First-principles data

RPBE//rev-vdW-DF2 gives AlClI2* → AlClI* + I* on the Al-terminated NiAl(100) surface (remark: no saddle, as the path falls straight to the products; the top lies below the separated reactants or products) a maximum energy along the proposed reaction path, relative to the adsorbed reactant of -0.01 eV and an E_max of the proposed path vs. gas-phase reactant of -2.06 eV.
RPBE//rev-vdW-DF2 predicts that the reaction Al(CH3)3F* → Al(CH3)3* + F* on Ru(0001) (remark: a bond is so stretched that an adsorbate may be little more than its pieces; a pose with a barely broken bond is lower; no saddle was found on the path; further bonds break past the saddle; the top lies below the separated reactants or products) has a maximum energy along the proposed reaction path, relative to the adsorbed reactant of 1.21 eV.
RPBE//rev-vdW-DF2 predicts that decomposition of adsorbed SiH3SiH2SiH2 to adsorbed SiH2SiH2 and adsorbed SiH3 on Co/Si-terminated CoSi2(110) (remark: a bond is so stretched that an adsorbate may be little more than its pieces; the barrier may be far too high, as the path may not begin at the reactant's lowest pose; no saddle, as the path falls straight to the products) has a maximum energy along the proposed reaction path, relative to the adsorbed reactant of 0.47 eV.